Computed values

orthorhombic Pb₃HfNb₂O₉ (Cmmm), -1.2% biaxial strain in the (001) plane; SevenNet-0 (machine-learned potential); V/N: 13.8 A^3/atom
Bi₂S₃, sheet, +2.4% biaxial strain in its plane; PBEsol; energy relative to the unstrained structure: 8.727 meV per atom; mean normal membrane stress (tension positive): 2.084 N/m
AlGa2P3 (P3m1), on the lattice of AlGa2As3; MACE-MPA-0 (machine-learned potential); arithmetic mean of the Voigt and Reuss shear moduli: 38.03 GPa; Hill-averaged Young's modulus: 90.27 GPa; elastic tensor component C11: 103.2 GPa; elastic tensor component C12: 23.93 GPa; elastic tensor component C13: 17.90 GPa; elastic tensor component C33: 106.6 GPa
Ga4P2AsSb (Pm); PET-OMat-S+D3(BJ) (machine-learned potential); V/N: 22.9 A^3/atom
cubic AuLi₃ (Pm-3m); WC; DOS within ~0.2 eV of EF: 0.328 states/eV per atom
trigonal TiMoN₂ (P3m1); SevenNet-l3i5 (machine-learned potential); V/N: 12.2 A^3/atom
trigonal Sn₂GeTe₃ (P-3m1), +1.2% uniaxial strain along [1-100]; PBEsol; energy relative to the unstrained structure: 0.200 meV per atom; applied uniaxial stress (σ > 0 for tension): 0.360 GPa
cubic Ti₃AlC (Pm-3m), at 4 GPa; PBEsol; DOS within ~0.2 eV of EF: 0.561 states/eV per atom; ħω_p (directional average): 3.181 eV; product of resistivity and electron mean free path, averaged over directions: 15.63 10⁻¹⁶ Ω m²
monoclinic Ga₆P₂As₃Sb (Cm), +6.75% shear strain between [100] and [010]; r2SCAN; calculated Eg: 0.45 eV
trigonal Mg₃MnZn₂O₆ (P3m1), P3m1 order with 0% unlike pairs; r2SCAN; total magnetic moment per atom: 0.42 μB/atom
CrO3 (Ama2), -2.4% biaxial strain in the (001) plane; vdW-DF2; calculated Eg: 1.87 eV [measured: unstrained CrO3 (Ama2): optical gap 2.0 eV]
Pd2Pt2GeSi (P-6m2); MACE-MPA-0 (machine-learned potential); E_form: -0.39 eV/atom